Simulation summary

rev-vdW-DF2 predicts that CaSrBa2Te4 [P2/m] has a calculated energy band gap of 1.52 eV.